Simulation summary

| Formula | Space group | Case | Functional | Result |
|---|---|---|---|---|
| beta-La$_{2}$WO$_{6}$ | - | - | HSE | ε$_{∞}$ 4.37; lowest Γ-point optical vibrational wavenumber 43 1/cm; highest zone-centre phonon wavenumber with the longitudinal-optical (LO) correction 911 1/cm |
| orthorhombic BaIn$_{2}$Te$_{4}$ | Cccm | - | MPB, on r2SCAN+rVV10 with the gap of HSE06 | shortest wavelength with anomalous dispersion in a waveguide 838 nm |
| monoclinic Ga$_{4}$Se$_{3}$S | P2$_{1}$/m | temperature: 300 | r2SCAN+rVV10 | c-axis κ$_{lat}$ at 300 K from first-principles Boltzmann transport (r²SCAN) 1.74 W/mK |
| cubic Sr$_{3}$Y$_{2}$Ge$_{3}$O$_{12}$ | Ia-3d | - | r²SCAN | density 5.01 g/cm3; energy relative to competing phases -42 meV per atom; cohesive energy (E$_{coh}$) 5.87 eV atom⁻¹ |
| triclinic sodium orthostannate (Na$_{4}$SnO$_{4}$) | P-1 | - | r2SCAN+rVV10 | E$_{f}$ -1.74 eV atom⁻¹ |
| CdP4 | P21/c | - | r2SCAN with independent particles and HSE06's gap | spread in the absorption edge across light polarizations 0.52 eV; IPA optical dielectric constant 10.65 |
| triclinic Na$_{2}$Bi$_{4}$O$_{7}$ | P-1 | - | r2SCAN+rVV10 | density 6.89 g/cm3; energy relative to competing phases 131 meV per atom; cohesive energy (E$_{coh}$) 3.82 eV atom⁻¹ |
| double perovskite strontium magnesium tungstate | I4/m | temperature: 300 | Boltzmann equation in the hybrid HSE06 | average lattice thermal conductivity at 300 K from the Boltzmann transport equation (HSE06) 2.23 W/mK; κ$_{L}$ along the lowest-κ direction at 300 K (HSE06, BTE) 2.09 W/mK; ratio of largest to smallest principal lattice thermal conductivity at 300 K from the phonon Boltzmann equation at the HSE06 level 1.20; average fractional linewidth Γ/ω at T = 300 K from the HSE06 phonon BTE 4.52 %; relative coherence contribution to the lattice thermal conductivity at 300 K (BTE, HSE06) 20.16 % |